DFT results

With RPBE at r2SCAN's lattice, we obtain for a complex of P substituting for N and an interstitial F atom (P_N–F_i) in α-GaN (charge -1, Cs symmetry) (remark: the structure may be metastable in r2SCAN) a mean separation of the defect's fluorine atom from 2 neighbouring gallium atoms of 1.979 Å.